DFT-PBEsol gives Ti2NbAl3 in Cmmm, no. 65 an electronic density of states near the Fermi level (within about 0.4 eV) of 0.698 states/eV per atom.

DFT-PBEsol gives a neutral V-on-Fe antisite in Ta2VFe3 in R-3m (24-atom cell) an electronic density of states near the Fermi level (within about 0.4 eV) of 1.201 states/eV per atom, a spin polarization near the Fermi level of -6.98 %, a net μ_spin per cell of 7.536 μB and a largest local spin magnetic moment μ_spin of 0.766 μB.